compound  system  theory  remark  electron affinity (EA) [eV]
Bi₂Se₃ (bismuth(III) selenide)  two-dimensional (2D) nanosheet  HSE06@PBE  -  4.96
CuI (copper iodide)  two-dimensional (2D) nanosheet  PBEsol+D3(BJ)  -  2.55
CdGeCl₆  two-dimensional (2D) nanosheet  HSE  -  4.55
InGaS₂  two-dimensional (2D) nanosheet, with the lattice vectors of InGaSe₂  GGA-PBEsol  doubtful  4.88
NbSeSI₂  two-dimensional (2D) nanosheet  GGA-PBE  -  3.76
BiSbS3  sheet  GGA-PBEsol  -  5.23
Zr2S2SeTe  sheet, +1.5% biaxial strain in its plane  r²SCAN+SOC  doubtful  4.98
NbReS₄  two-dimensional (2D) nanosheet  GGA-PBE  -  4.51
WMoS₂Se₂  two-dimensional (2D) nanosheet, +2.25% in-plane biaxial strain  HSE06@PBE  -  3.78
Y₂OSe₂  two-dimensional (2D) nanosheet, with the lattice vectors of Bi₂OSe₂  optB88-vdW  -  4.58
CdI₂ (cadmium iodide)  two-dimensional (2D) nanosheet, +3% in-plane biaxial strain  GGA-PBEsol  -  3.95
MoO₃ (molybdenum(VI) oxide)  two-dimensional (2D) nanosheet, +1% in-plane uniaxial strain perpendicular to the shortest lattice vector, other dimensions fixed  GGA-PBE  -  6.47
CrCl3  sheet  SCAN  -  4.40
PbSnCl₄  two-dimensional (2D) nanosheet, uniaxial strain of +1% parallel to the shortest primitive vector  r²SCAN  -  4.25
HfSSe  two-dimensional (2D) nanosheet, uniaxial strain of +3.2% parallel to the shortest primitive vector  GGA-PBE  -  4.91
ZnSeO₄ (zinc selenate)  two-dimensional (2D) nanosheet  GGA-PBEsol  -  6.22
WMoS₄  two-dimensional (2D) nanosheet, in-plane uniaxial ε = -0.75%, ⊥ shortest lattice translation  r²SCAN  -  4.21
WSe₂ (tungsten diselenide)  two-dimensional (2D) nanosheet  SCAN  -  3.65
SnSb₂Te₄  two-dimensional (2D) nanosheet, +2% in-plane biaxial strain  GGA-PBEsol  -  4.58
GeSnSe₄  two-dimensional (2D) nanosheet  LDA  -  5.71
TiSnS₄  two-dimensional (2D) nanosheet  PW91  -  6.38
Hf₂SnS₃Se₃  two-dimensional (2D) nanosheet, -3% in-plane biaxial strain  HSE06@PBE  -  4.98
GeGaSbTe₄  two-dimensional (2D) nanosheet  r²SCAN  doubtful  5.08
GeSn₃O₄  two-dimensional (2D) nanosheet  GGA-PBEsol  doubtful  2.91
Ga₂SeS  two-dimensional (2D) nanosheet, +1% in-plane biaxial strain  HSE06@PBE  doubtful  3.49
AuBr  sheet, +3% uniaxial strain in its plane, at right angles to a shortest lattice vector  HSEsol  -  3.06
In₂GaAlSe₆  two-dimensional (2D) nanosheet, +6% in-plane biaxial strain  GGA-PBE  -  4.67
PbCl₂ (lead(II) chloride)  two-dimensional (2D) nanosheet, uniaxial strain of -0.5% parallel to the shortest primitive vector  GGA-PBE  -  4.45
Bi5SbSeTe8  sheet, +1.5% uniaxial strain along a shortest lattice vector, other dimensions held  LDA  -  4.84
PtSe₂ (platinum diselenide)  two-dimensional (2D) nanosheet  GGA-PBE  -  4.38
Ge₂PBr  two-dimensional (2D) nanosheet, -1% in-plane biaxial strain  GGA-PBEsol  -  4.25
GaBCO  two-dimensional (2D) nanosheet  AM05  doubtful  4.59